Within RPBE//r²SCAN+rVV10, the removal of one surface atom as NiBr2(g) on otherwise bare NiSi(010) slab (Pnma, with b the smallest lattice parameter) carrying 3.5 Br adatoms per nm² (surface unit cell of 1.13 nm²) (remark: not checked against measurements; a rebuilt layer, which a real surface needn't reach; an upper bound; the starting surface has a lower form) is found to have an E_removal (easiest site found, any ligands from the surface) of 3.42 eV.
Within scalar-relativistic ωB97M-V, a free pair of neutral yttrium and thallium atoms (lowest-energy state found, classical scattering from the repulsive branch, as a function of c.m. collision energy) (remark: not checked against measurements) is found to have an elastic momentum-transfer cross section Qm at 100 eV of 5.65 Å², an elastic momentum-transfer cross section Qm at 300 eV of 3.56 Å², an elastic momentum-transfer cross section Qm at 1000 eV of 2.04 Å² and an elastic momentum-transfer cross section Qm at 3000 eV of 1.12 Å².
Within r²SCAN + SOC, Ni3Sn [Pmmn] (at the r2SCAN equilibrium geometry, lattice constants ordered a < c < b) is found to have a Fermi velocity averaged over the Fermi surface of 4.21 ×10⁵ m/s.
Within r²SCAN+rVV10, β-Si3N4(10-10) (bare starting surface) after loss of 0.8 N/nm² and uptake of 3 F per N lost (surface unit cell of 1.32 nm²) (remark: a rebuilt layer, which a real surface needn't reach; from a provisional projection) is found to have a mean ICOHP of the intact Si–N back bonds before modification, for surface Si bonded to 1 F of the added atoms of -9.75 eV and a post-modification mean ICOHP of surviving back bonds to N at surface Si bonded to 1 added F of -8.23 eV.
A Si atom (bonded to 3 O at 1.61 to 1.67 Å and 1 Si at 2.31 Å; 1.3 Å from the defect's centre; 1.4 Å into the amorphous SiO2 from the SiO2/HfO2 interface nearest the channel's upper face) at an O vacancy (charge 0; 2.5 Å into the amorphous SiO2 from the Si/SiO2 interface at the channel's upper face) in a stack of HfO2/SiO2/Si(110) was studied in HSE06 ΔSCF (remark: atoms' shifts narrowly missed their lab check; one small model of the interface; the frozen core made Si's shifts 12% too large in test molecules), where its Si 2p binding energy shift with respect to the same atom without the defect equals -0.65 eV.
Within LC-ωPBE-D3(BJ)/SMD//B3LYP-D4, Si-O cleavage by aqueous HF/H3PO4 in a SiF3-OSiH3 cluster representing SiO2 (explicit solvation by 3 extra waters, 1 molar etchant in preassociated form, associative channel) (remark: this method missed its lab check) is found to have a ΔG(separated reactants → reactant complex) at 25 °C of 37.3 kJ mol⁻¹, a Gibbs energy of activation for TS1 measured from the separated reactants (Si-F formation and H transfer, 25 °C) of 38.0 kJ mol⁻¹, a ΔG(INT1, adduct) at 25 °C relative to separated reactants of 5.5 kJ mol⁻¹, a ΔG of TS2 vs. separated reactants (Si–O formation, 25 °C) of 35.7 kJ mol⁻¹, a Gibbs free energy of the second intermediate (adduct) relative to the separated reactants at 25 °C of 14.4 kJ mol⁻¹ and an Int3 adduct free energy vs. free reactants (25 °C) of 3.4 kJ mol⁻¹.
an isolated slab with 8 metal-atom layers built from bulk ferroelectric Pca21 ZrO2 in the (110) orientation ([001] polar axis, nitrogen replacing surface oxygen, 1 × (2 N for 3 O) per face per 37 Å²) was studied in HSE06 on r²SCAN+rVV10 geometries (remark: not checked against measurements; the k-mesh can miss a band edge), where its ionization energy averaged over both surfaces equals 5.78 eV, its electron affinity E_vac − EC (avg. of both sides) equals 1.54 eV and its calculated energy gap (counting any surface states) equals 4.24 eV.
Bis(ethylcyclopentadienyl)ruthenium adsorbed on (0001) face of ruthenium with atomic oxygen adsorbed in one of every four hcp hollows (2×2 periodicity) (1.01 nm² surface unit cell) was studied in RPBE//r²SCAN+rVV10 (remark: not checked against measurements; crowded by its periodic images), where its molecular E_ads, negative for exothermic adsorption equals 0.57 eV.
gaseous Ga(SiH3)3⁻ (doublet, anion of: tris(silyl)gallium) was studied in ωB97X-D3(BJ), where its ZPE equals 1.985 eV.
Within HSE06-D3(BJ)//r²SCAN+rVV10, the reaction C2H5O* → C2H4 + OH* at a full inhibitor layer of ethanol (bound by EtOH + OH* → C2H5O* + H2O; 3.4 per nm²) on a-SiO2 with an OH site density of 4.1 sites/nm² (1.45 nm² surface unit cell) (remark: r2SCAN+rVV10 missed its lab check on layers' densities and losses; one patch of a glass that a learned potential made; the slab has a lower form) is found to have a ΔE‡ of 2.68 eV, a reaction energy excluding product desorption of 0.58 eV, an overall reaction energy to the desorbed, non-interacting products of 1.05 eV and a desorption energy of the gaseous by-product of 0.46 eV.
P in place of one Si atom 3.1 Å below the Ni-terminated δ-Ni2Si(100) surface (axes b < a < c) was studied in rev-vdW-DF2 (remark: this method missed its lab check on pure metals), where its impurity segregation energy, E(this site) − E(same site type 3.5 Å deep) equals -0.07 eV.
Within r²SCAN + SOC, L12 Mg3In (remark: not checked against measurements) is found to have a combined area of the spin-up and spin-down Fermi surfaces of 31.1 Å⁻², a Fermi velocity averaged over the Fermi surface of 11.9 ×10⁵ m/s and a Fermi-level DOS per atom of 0.376 states/(eV atom).
A Sn(Si) center in sinoite (Si2N2O) (total magnetic moment 1 μB for q = -1 and 0 μB for q = -2) was studied in r²SCAN (remark: one charge is never the lowest (negative U); such values missed their lab check), where its relaxation energy in charge state -1, from the equilibrium geometry of charge state -2 equals 1.95 eV and its relaxation energy in charge state -2, from the equilibrium geometry of charge state -1 equals 1.81 eV.
the gas-phase ion-pair process e⁻ + BH2(SiH3) → BH2⁺ + SiH3⁻ + e⁻ was studied in ωB97M-V//ωB97X-D3(BJ) (remark: not checked against measurements), where its thermodynamic threshold (T = 0 K) equals 10.43 eV.
the gas-phase DI process e⁻ + Ru(CO)3(PH3) → 2e⁻ + Ru(CO)2(PH3)⁺ + CO was studied in ωB97M-V//ωB97X-D3(BJ) (remark: not checked against measurements; far from the other functionals), where its thermodynamic threshold (T = 0 K) equals 8.24 eV.
MoP2 [Cmc21] (at the r2SCAN equilibrium geometry, lattice constants ordered a < c < b) was studied in PBEsol + Boltzmann transport with a constant mean free path (remark: not checked against measurements), where its three-axis-averaged transverse orbital Δρ/ρ(0) at Bℓ = 100 T nm (ℓ the mean free path) equals 0.50 %, its three-axis-averaged transverse orbital Δρ/ρ(0) at Bℓ = 1000 T nm (ℓ the mean free path) equals 27 %, its longitudinal orbital MR (three-axis average, field × mean free path = 100 T nm) equals 0.079 % and its longitudinal orbital MR (three-axis average, field × mean free path = 1000 T nm) equals 4.2 %.
Within ωB97M-V/SMD//B3LYP-D4, the first transition state in the aqueous cleavage of the Si-Si bond of SiH2(OH)-SiH2OH (a cluster model of silicon) by OH⁻ (3 further explicit waters, etchant at 1 mol/L, associative path; at this point: Si-O forms and H transfer) is found to have a WBI(Si–Si_leaving) of 0.93, an IAO-derived charge of the silicon center of 0.80 e, an IAO charge on the leaving Si of 0.82 e and a WBI(Si–O, forming) of 0.15.
The reaction Si-H + HBr → Si-Br + H2 of one molecule with one Si-H bond in Si44N62H26 model of a-SiN:H with 20% hydrogen content (for a single site chosen for its low-energy product, bond length 1.48 Å, the Si under attack bound to 1 H and 3 N and the departing H to 1 Si) was studied in r²SCAN on r²SCAN+rVV10 geometries (remark: the same calculation in r2SCAN+rVV10 missed its lab check on reaction energies; the glass is a bond-switching model), where its overall reaction energy from the separated molecule and glass to the reacted glass and gaseous by-product (negative if exothermic) equals -0.95 eV.
The reaction SiH3Cl(g) → SiH3* + Cl* (dissociative adsorption) at two neighbouring top atoms (bare Si and bare Si) on 4H-SiC(0001), otherwise H-terminated (surface cell area 0.98 nm²) was studied in HSE06-D3(BJ)//r²SCAN+rVV10 (remark: r2SCAN+rVV10 missed its lab check on barriers; a spin crossing wasn't calculated; its electronic state is in doubt), where its activation barrier relative to the adsorbed state equals 0.21 eV, its ETS relative to separated reactants equals -0.19 eV, its reverse barrier equals 3.40 eV and its max(Ej − Ei) over all states i and later states j of the reaction path equals 0.21 eV.
Within RPA@PBEsol//r²SCAN+rVV10, adsorbed AlCl3 on Si(110):H with every surface Si site bearing one H (coverage 0.80 × 10¹⁴ cm⁻², molecular state) (remark: not checked against measurements; counts from the monomer, though the vapour can be largely dimers) is found to have a binding energy to the surface (negative if bound) of -0.49 eV.
Within RPBE + Boltzmann transport with electron-phonon scattering, ZrP [Fm-3m] (remark: the same calculation in r2SCAN missed its lab check on Hall coefficients for a constant mean free path) is found to have a 295 K ordinary Hall coeff. (low field, − for electrons, + for holes) of -3.44 ×10⁻¹⁰ m³/C and a phonon-limited μH(295 K) of 12 cm²/(V s).
Within LAK on r²SCAN geometries, a Zn atom (bonded to 5 O at 2.01 to 2.15 Å) (the lower in coupling of 2 such) in a-InZnO (In:Zn = 1:3) (melt-quench model no. 2, without defects) (remark: such values missed their lab check; a learned potential made the glass) is found to have a ⁶⁷Zn quadrupolar coupling constant C_Q of 21.3 MHz.
The reaction C4H9S* + H2 → BuSH + H* at a full inhibitor layer of butanethiol (bound by BuSH + OH* → C4H9S* + H2O; 4.1 per nm²) on a-WO3 with 4.1 OH/nm² (W native oxide model) (1.46 nm² surface unit cell) was studied in r²SCAN+rVV10 (remark: this method missed its lab check on layers' densities and losses; one patch of a glass that a learned potential made), where its ETS relative to the separated reactants equals 1.39 eV, its highest energy barrier from a minimum lying on the path itself equals 1.34 eV, its energy of the adsorbed products relative to the separated reactants equals 0.71 eV, its ΔE, separated reactants → separated products equals 1.29 eV and its desorption energy of the gaseous by-product equals 0.59 eV.
a free pair of neutral chromium and rhodium atoms (lowest state identified, atoms colliding head-on, vs. initial relative kinetic energy) was studied in scalar-relativistic PBE0 (remark: not checked against measurements), where its distance of closest approach r0 at E = 1000 eV equals 0.597 angstrom and its distance of closest approach r0 at E = 3000 eV equals 0.4156 angstrom.